First-principles data

Task: estimate the r2SCAN shifted to the HSE06 gap result for KAlTiO4 (P31c).
Answer: energy at which direct absorption first reaches 1 per micrometre 6.20 eV, calculated onset–gap separation (E_onset − E_gap) 0.19 eV, energy at which direct absorption first reaches 10 per micrometre 6.24 eV, direct optical absorption coefficient α at λ = 589 nm 0.00 per μm and ideal solar cell efficiency for a 0.5 μm thick absorber with direct absorption only 0.0 %

Q: What does DFT (r2SCAN) give for FeNi2Ir (P4/mmm)?
A: The DOS at the Fermi level is 0.53 per eV per atom.

Task: estimate the r2SCAN+rVV10 result for Ra2NH (P-3m1).
Answer: average Bader volume of Ra 32.2 Å³, average Bader volume of N 19.3 Å³ and average Bader volume of H 14.9 Å³

Q: What does DFT (r2SCAN) give for Y2Ni2Pt (#71)?
A: The reflectivity (450 nm) is 57 %, the reflectivity (550 nm) is 54 %, the reflectivity (633 nm) is 55 % and the reflectivity (650 nm) is 54 %.

Q: What does DFT (r2SCAN) give for CdPdF6 (#148)?
A: The ratio of bulk to shear moduli (K/G) is 1.86, the longitudinal speed of sound is 3.32 km/s, the transverse wave speed cT is 1.86 km/s, the vm is 2.07 km/s, the Debye characteristic temperature is 259 K and the minimum lattice thermal conductivity is 0.69 W m⁻¹ K⁻¹.

Q: What does DFT (r2SCAN) give for Mg4Pd3Pt (#166)?
A: The Pd 4d PDOS per atom integrated over occupied states is 9.7, the occupied Pd 4d band centre relative to EF is -3.24 eV, the Pt 5d PDOS per atom integrated over occupied states is 9.4 and the occupied Pt 5d band centre relative to EF is -3.38 eV.

Task: estimate the r2SCAN+U result for AgPuO3 (#62).
Answer: E_hull 140 meV per atom and density ρ 9.47 g/cm3

Task: estimate the DFT (r2SCAN) result for ScZr2Ru5B2 (#127).
Answer: closest Ru–B contact distance 2.20 angstrom, closest Sc–Ru contact distance 2.69 angstrom and closest Zr–B contact distance 2.69 angstrom

Task: estimate the r2SCAN+U result for NaUVO5 (#15).
Answer: U 6d PDOS per atom integrated over occupied states 1.6, band center ε_6d − E_VBM of occupied U states -5.35 eV, U 5f PDOS per atom integrated over occupied states 2.5, band center ε_5f − E_VBM of occupied U states -2.71 eV, V 3d PDOS per atom integrated over occupied states 3.0 and band center ε_3d − E_VBM of occupied V states -4.38 eV

Task: estimate the DFT (r2SCAN) result for filled beta-Mn-type Mo3Pt2N.
Answer: DOS(EF) (with SOC) 0.26 per eV per atom

Q: What does hybrid DFT (HSE06) give for RbNa2B6O10Br (#62)?
A: The calculated bandgap is 6.4 eV.

Task: estimate the DFT (r2SCAN) result for Ni3Pt2Ga2 (#12).
Answer: elastic modulus c44 62.6 GPa, elastic modulus c55 66.7 GPa, elastic modulus c66 96.6 GPa, elastic modulus c15 -16.8 GPa, elastic modulus c25 -6.4 GPa and elastic modulus c35 -4.6 GPa